Calculated properties

| Crystal | Method | Remark | Refractive index at 633 nm |
|---|---|---|---|
| In<sub>2</sub>O<sub>3</sub>-GeO<sub>2</sub>-SnO<sub>2</sub> glass (molar ratio 39.9:36.4:23.8) | r²SCAN with HSE06's shift | a learned potential made the glass | 2.020 |
| In<sub>2</sub>O<sub>3</sub>-Ga<sub>2</sub>O<sub>3</sub>-ZnO-SnO<sub>2</sub> glass (molar ratio 42.1:16.7:25.4:15.9) | r²SCAN with HSE06's shift | a learned potential made the glass | 2.083 |
| SnO<sub>2</sub>-Ga<sub>2</sub>O<sub>3</sub>-In<sub>2</sub>O<sub>3</sub> glass (19.6 mol% Ga<sub>2</sub>O<sub>3</sub> and 15.5 mol% In<sub>2</sub>O<sub>3</sub>, balance SnO<sub>2</sub>) | r²SCAN with HSE06's shift | a learned potential made the glass | 2.039 |
| amorphous Ga63Zn32Sn5 oxide | r²SCAN with HSE06's shift | a learned potential made the glass | 1.930 |